DFT results

LAK on r²SCAN geometries gives an O atom (bonded to 4 In at 2.15 to 2.56 Å) in amorphous mixed oxide of indium, gallium and zinc in the atomic proportions 10:1:1 (pristine structure from quench run 7) (remark: such values missed their lab check; a learned potential made the glass) a C_Q(¹⁷O) of 4.52 MHz.
r2SCAN predicts that an O atom (bonded to 2 In, 1 Ga and 1 Zn; 2.45 Å from the defect) at an O vacancy (charge +2; the missing O was bonded to 4 In; nearest metals In at 2.0 Å, In at 2.6 Å, In at 2.6 Å, In at 2.7 Å and In at 3.6 Å) in amorphous mixed oxide of indium, gallium and zinc in the atomic proportions 4:1:1 (remark: such values missed their lab check; a learned potential made the glass; includes a lasting rearrangement of the glass) has a C_Q(¹⁷O) of 4.53 MHz and an EFG asymmetry parameter η of 0.13.
LAK on r²SCAN geometries gives an O atom (bonded to 1 In, 1 Ga and 2 Zn at 1.97 to 2.22 Å) in amorphous mixed oxide of indium, gallium and zinc in the atomic proportions 1:2:1 (pristine structure from quench run 8) (remark: such values missed their lab check; a learned potential made the glass) a C_Q(¹⁷O) of 2.29 MHz.
HSE06 on r²SCAN geometries gives an O atom (bonded to 3 Ga; 3.80 Å from the defect) at interstitial H (charge -1; as a hydroxyl; nearest metals Ga at 2.4 Å, Ga at 2.6 Å, In at 2.7 Å, Ga at 2.9 Å and In at 2.9 Å) in amorphous oxide of In and Ga in the atomic ratio 1:2 (remark: such values missed their lab check; a learned potential made the glass; metals trap two of the electrons, and in HSE06 such forms are almost never as stable as charge +1; includes a lasting rearrangement of the glass) a C_Q(¹⁷O) of 4.84 MHz.
LAK on r²SCAN geometries predicts that an O atom (bonded to 4 Zn; 3.66 Å from the defect) at interstitial H (charge -1; as H on metal; nearest metals Ga at 1.6 Å, Zn at 2.2 Å, Ga at 2.5 Å, Zn at 2.9 Å and Zn at 3.0 Å) in amorphous oxide of Ga and Zn in the atomic ratio 1:1 (remark: such values missed their lab check; a learned potential made the glass; usually not the lowest form at this charge) has a C_Q(¹⁷O) of 2.74 MHz.
LAK on r²SCAN geometries gives an O atom (bonded to 4 Zn at 1.99 to 2.03 Å) in amorphous In-Zn oxide (In:Zn = 1:5) (defect-free, quenched sample 3) (remark: such values missed their lab check; a learned potential made the glass) a C_Q(¹⁷O) of 2.31 MHz.
r2SCAN predicts that an O atom (bonded to 1 In and 2 Ga; 2.78 Å from the defect) at interstitial H (charge -1; as H on metal; nearest metals Ga at 1.5 Å, Ga at 2.3 Å, Ga at 2.9 Å, Ga at 3.3 Å and In at 3.4 Å) in amorphous oxide of In and Ga in the atomic ratio 1:5 (remark: such values missed their lab check; a learned potential made the glass; usually not the lowest form at this charge) has a C_Q(¹⁷O) of 5.03 MHz and an EFG asymmetry parameter η of 0.32.
LAK on r²SCAN geometries gives an O atom (neighbours Ga at 1.84 Å (which has 3 O), Ga at 2.11 Å (4 O), Ga at 2.16 Å (6 O), Ga at 2.19 Å (5 O); 2.23 Å from the defect) at an O vacancy holding one H (charge -1; as H on metal; the missing O was bonded to 1 In and 3 Ga; nearest metals Ga at 1.8 Å, Ga at 2.0 Å, In at 2.5 Å, Ga at 2.5 Å and Ga at 3.1 Å) in amorphous mixed oxide of indium, gallium and zinc in the atomic proportions 1:4:1 (remark: such values missed their lab check; a learned potential made the glass; metals trap two of the electrons, and in HSE06 such forms are almost never as stable as charge +1; the sign means little, as η is near 1) a C_Q(¹⁷O) of -2.23 MHz and an EFG asymmetry parameter η of 0.86.
LAK on r²SCAN geometries predicts that an O atom (bonded to 3 Ga at 1.83 to 1.98 Å) in amorphous oxide of Ga and Zn in the atomic ratio 2:1 (pristine structure from quench run 8) (remark: such values missed their lab check; a learned potential made the glass) has a C_Q(¹⁷O) of 4.08 MHz.
r2SCAN gives an O atom (bonded to 2 In and 2 Zn; 2.79 Å from the defect) at an O vacancy holding one H (charge +1; as H on metal; the missing O was bonded to 2 In and 2 Zn; nearest metals Zn at 1.8 Å, In at 2.2 Å, In at 2.2 Å, Zn at 2.9 Å and Zn at 3.5 Å) in amorphous mixed oxide of indium, gallium and zinc in the atomic proportions 5:1:3 (remark: such values missed their lab check; a learned potential made the glass) a C_Q(¹⁷O) of 4.02 MHz and an EFG asymmetry parameter η of 0.19.
LAK on r²SCAN geometries gives an O atom (bonded to 4 In; 2.53 Å from the defect) at an O vacancy with one H 3.3 Å away (charge -1; as H on metal; the missing O was bonded to 3 In; the metals nearest to the vacant site are In at 1.4 Å, In at 1.9 Å, In at 2.3 Å, In at 3.1 Å and In at 3.8 Å) in amorphous In2O3 (remark: such values missed their lab check; a learned potential made the glass; metals trap two of the electrons, and in HSE06 such forms are almost never as stable as charge +1) a C_Q(¹⁷O) of -0.81 MHz.
LAK on r²SCAN geometries predicts that an O atom (bonded to 1 In and 2 Ga; to 2 In and 2 Ga without the defect; 3.83 Å from the defect) at interstitial H (charge +1; as a hydroxyl; nearest metals Zn at 2.5 Å, Ga at 2.6 Å, In at 2.6 Å, In at 2.7 Å and In at 2.7 Å) in amorphous In-Ga-Zn oxide (In:Ga:Zn = 2:3:1) (remark: such values missed their lab check; a learned potential made the glass) has a C_Q(¹⁷O) of 4.51 MHz.
HSE06 on r²SCAN geometries gives an O atom (bonded to 2 In, 1 Ga and 1 Zn; 3.01 Å from the defect) at an O vacancy with one H 3.1 Å away (charge -1; as H on metal; the missing O was bonded to 1 Ga and 2 Zn; the metals nearest to the vacant site are Zn at 1.6 Å, Ga at 1.6 Å, Zn at 2.2 Å, Zn at 2.6 Å and In at 3.3 Å) in amorphous mixed oxide of indium, gallium and zinc in the atomic proportions 2:1:1 (remark: such values missed their lab check; a learned potential made the glass; the structure isn't a minimum in HSE06; it may ionize in a larger cell; metals trap two of the electrons, and in HSE06 such forms are almost never as stable as charge +1) a C_Q(¹⁷O) of 2.81 MHz.
r2SCAN gives an O atom (bonded to 1 In, 1 Ga and 1 Zn; 3.31 Å from the defect) at an O vacancy holding one H (charge -1; as H on metal; the missing O was bonded to 2 In and 2 Zn; nearest metals Zn at 1.8 Å, Zn at 2.0 Å, In at 2.1 Å, In at 2.6 Å and Zn at 3.8 Å) in amorphous form of InGaZnO4 (remark: such values missed their lab check; a learned potential made the glass; it may ionize in a larger cell; metals trap two of the electrons, and in HSE06 such forms are almost never as stable as charge +1) a C_Q(¹⁷O) of 4.94 MHz and an EFG asymmetry parameter η of 0.67.
r2SCAN gives an O atom (bonded to 1 In and 2 Ga; to 2 In and 2 Ga without the defect; 3.06 Å from the defect) at interstitial H (charge +1; as a hydroxyl; nearest metals In at 2.5 Å, Ga at 2.7 Å, In at 2.7 Å, In at 2.8 Å and Ga at 2.9 Å) in amorphous oxide of In and Ga in the atomic ratio 1:1 (remark: such values missed their lab check; a learned potential made the glass) a C_Q(¹⁷O) of 3.36 MHz and an EFG asymmetry parameter η of 0.78.
LAK on r²SCAN geometries predicts that an O atom (bonded to 3 In and 1 Ga at 1.95 to 2.22 Å) in amorphous oxide of In and Ga in the atomic ratio 2:1 (pristine structure from quench run 7) (remark: such values missed their lab check; a learned potential made the glass) has a C_Q(¹⁷O) of -1.81 MHz.